DFT results

HSE06 ΔSCF on r²SCAN+rVV10 geometries gives a surface N atom (bonded to 2 Si, and to Hf of the adsorbate; 0.3 Å below the adsorbate-free surface's top heavy atom; one of 3 alike) beside intact adsorbed HfCl4 on clean β-Si3N4(0001) surface (areal coverage of 0.67 per square nanometer) (remark: its lab check passed, but had no case like this; the surface is metastable, as it has a lower form; partly dissociated, with a bond stretched by over 18%) a core-level N 1s binding energy (from the vacuum level of the adsorbate-free surface, calibrated to one measured line) of 402.40 eV and a core-level N 1s binding-energy shift (relative to the substrate's own line) of -0.26 eV.
r²SCAN+rVV10 predicts that HfCl4 adsorbed on a full inhibitor layer of methanesulfonic acid (bound by MeSO3H + OH* → CH3SO3* + H2O; 3.4 per nm²), less one molecule per cell, on a-SiO2 slab with 4.1 surface OH per nm² (simulation cell cross-section 1.45 nm²) (remark: not checked against measurements; one patch of a glass that a learned potential made; the slab has a lower form) has a molecular adsorption energy (negative if bound) of -1.24 eV.
DFT (PBEsol) gives the band of the O-H stretch of OH bonded to three Hf (one mode per cell) at the reacting site after the step O-H* + HfCl4 → O-HfCl3* + HCl on hydroxylated monoclinic HfO2(001) (bridging OH density 7.6 nm⁻²) (supercell cross-section 1.1 nm²) (remark: not checked against measurements; the product may have lower forms; rough, from few k-points) an infrared intensity (per cell, summed over both in-plane directions) of 160 km/mol.
transition-state theory on rev-vdW-DF2//r²SCAN+rVV10 predicts that the reaction O-H* + MoOCl4 → O-MoOCl3* + HCl on amorphous WO3 with 4.1 OH per nm² (a model of tungsten's native oxide) (1.46 nm² cell, gas at 10 Pa) (remark: this method missed its lab check on sticking probabilities; a lower path may exist; one patch of a glass that a learned potential made; the saddle may be that of another motion) has a Arrhenius activation energy of the reaction from the adsorbed state (250 °C) of 0.67 eV, a log10 of the rate constant of the reaction from the adsorbed state in s⁻¹ (250 °C) of 6.8, a log10 of the reverse rate constant in s⁻¹ (250 °C) of 8.5 and a log10 of the reaction probability per collision (250 °C) of -3.7.
rev-vdW-DF2 gives dissociation of adsorbed AlH(acac) into adsorbed AlH and adsorbed acetylacetonate on the (111) surface of Rh (acac: acetylacetonate) (remark: this method missed its lab check) an activation barrier from the adsorbed reactant of 1.68 eV.
harmonic transition-state theory on rev-vdW-DF2 gives CH2CH* → CH2* + CH* on Mo(321) (remark: this method missed its lab check on barriers; the barrier may be too low, as DFT didn't follow the whole path) a log10 of the forward rate constant in s⁻¹ (200 °C) of 5.5, a log10 of the forward rate constant in s⁻¹ (300 °C) of 6.9, a log10 of the forward rate constant in s⁻¹ (400 °C) of 8.0 and a log10 of the backward rate constant in s⁻¹ (300 °C, per site at unit coverages) of 4.4.
HSE06 hybrid DFT gives As on N's site next to a vacancy of N in wurtzite GaN in P63mc (in its lowest form at each charge) (remark: not checked against measurements) a relaxation volume (charge 0) of 14.8 Å³, a slope of the formation energy with tensile biaxial strain in the (001) plane (charge 0) of -245 meV/%, a slope of the formation energy with tensile strain under uniaxial stress along [100] (charge 0, minimum over orientations) of -110 meV/% and a slope of the formation energy with tensile strain under uniaxial stress along [100] (charge 0, maximum over orientations) of -29 meV/%.
r²SCAN+rVV10 gives a neutral As atom on N's site in GaN (0001) growth surface, 2×2, with N adatoms and H surface coverage (periodic surface cell, 1.05 nm²) a mean length of the As atom's bonds to the host (in an adatom's place) of 2.52 Å, a mean length of the As atom's bonds to the host (in the second atomic layer) of 2.40 Å, a mean length of the As atom's bonds to the host (in the fourth atomic layer) of 2.27 Å and a mean length of the As atom's bonds to the host (in the sixth atomic layer) of 2.25 Å.